Calculated properties

We ran PBEsol+U+V (U and V by linear response) on orthorhombic lanthanum iron oxide (element: Fe) and found that its largest atomic magnetic moment from PBEsol+U+V is 3.88 μB. When LiCr2O4 (Pmc2_1, orthorhombic) (element: Cr) is calculated with PBEsol+U+V (U and V by linear response), the largest atomic magnetic moment from PBEsol+U+V is 2.40 μB.